Calculated properties

Crystal  Symmetry  Theory  Magnetic moment [μ_B/atom]
Ca3La2Sb4  P6_3/mcm  r²SCAN+rVV10  0.00
Rb2PdS6  C2/m  r²SCAN+rVV10  0.00
CdSi4P4Te  P2_1/m  r²SCAN+rVV10  0.00
LiGdIn  P6_3/mmc  DFT (r2SCAN)  2.67